Simulation summary

formula; symmetry; case; functional; remark; result
intermetallic Fe2TcIn; P4/nmm; -; DFT (r2SCAN); -; computed band gap 0.00 eV
intermetallic Fe6Ga2Al; C2/m; -; DFT (r2SCAN); -; net moment 1.68 μB per atom
Ba4 Ca1 Fe6 La1 O16; P4/mmm; O_i center; r²SCAN+U; -; "binding energy of one added O atom -0.12 eV; volume that one added O atom takes up -1.0 Å³; change of the cell's net moment with one O atom added -1.21 μB"
hafnium tin oxide (HfSn3O8); Cmmm; -; DD-r²SCANH with spin-orbit coupling; -; excess of the least direct gap over the band gap by DD-r2SCANH 0.00 eV
Al1 Li1 P2 Se6; P-31c; -; DFT (r2SCAN); -; net moment 0.00 μB per atom
nickel copper oxide (Ni6Cu12O); P21/m; -; DFT (r2SCAN); -; bulk modulus 164 GPa
WO2F2 (tungsten difluoride dioxide); R3c; -; hybrid DFT (HSE06); -; computed least direct gap 5.07 eV
Co3Ga; P63/mmc; -; DFT (r2SCAN); -; energy of formation -0.01 eV per atom
tungsten selenide (WSe); P63/m; (21-30) facet; DFT (r2SCAN); -; work function 5.44 eV
lithium magnesium zirconium nitride (Li4MgZr3N6); R-3m; -; DFT (r2SCAN); -; "density 4.63 g/cm³; energy above competing phases 6 meV/atom; cohesive energy 5.24 eV/atom"
Li8Sn11OsBr32; C2/m; -; HSEsol; -; energy of formation -0.97 eV per atom
intermetallic Ba4Cu5Ag; C2/m; -; DFT (r2SCAN); -; "density 4.52 g/cm³; energy above competing phases 104 meV/atom; cohesive energy 3.02 eV/atom; states at Fermi level 0.68 per eV per atom"
Ba3 O12 Si3 Y2; Ia-3d; -; hybrid DFT (HSE06); -; computed least direct gap 4.32 eV
luzonite-type InGa3As4; -; -; r²SCAN+rVV10; -; net moment 0.00 μB per atom
Ga1 Ge2 Nd5 O13; P21/m; -; DFT (r2SCAN); 4f levels left out; computed band gap 4.39 eV
hafnium arsenide (Hf5As4); I4/m; (110) facet; DFT (r2SCAN); -; surface energy 0.77 J/m²
Ba4 O1 Sb2; P4/nmm; -; DFT (r2SCAN); -; energy of formation -1.79 eV per atom
praseodymium silver selenide (PrAg3Se3); P-31m; -; r²SCAN+rVV10; -; "density 6.86 g/cm³; energy above competing phases 40 meV/atom"
MoPoO5; P21/c; -; DFT (r2SCAN); -; computed band gap 2.79 eV
calcium copper magnesium oxide (Ca24CuMg7O32); Fmmm; (010) facet; DFT (r2SCAN); -; surface energy 0.75 J/m²
Cs1 Hf4 La3 O24 Sb2 Te2; P-3; -; DFT (r2SCAN); -; net moment 0.00 μB per atom
Ti3NbTc4; I4/mmm; -; DFT (r2SCAN); -; "density 8.64 g/cm³; energy above competing phases -4 meV/atom; cohesive energy 6.22 eV/atom; states at Fermi level 0.72 per eV per atom"
Ba2AlNbO6; P-3m1; -; DFT (r2SCAN); -; "shear modulus 89 GPa; Young's modulus 224 GPa"
W2TeSe3; P63/mmc; -; hybrid DFT (HSE06); -; computed band gap 1.62 eV